crystal; space group; theory; result
HfIn2HgBr6; P1; r2SCAN+rVV10; "absolute value of eQV_zz/h at the hafnium nucleus 312 MHz; highest Hf NQR frequency 64.3 MHz"
K2Sm2IrO7; R-3c; DFT-r2SCAN; "absolute value of eQV_zz/h at the iridium nucleus 147 MHz; highest Ir NQR frequency 73.6 MHz"
Al2IrBa; R-3m; DFT-r2SCAN; "absolute value of eQV_zz/h at the iridium nucleus 301 MHz; highest Ir NQR frequency 151 MHz"
HgKIBr2; P21/m; r2SCAN+rVV10; "absolute value of eQV_zz/h at the mercury nucleus 247 MHz; highest Hg NQR frequency 138 MHz"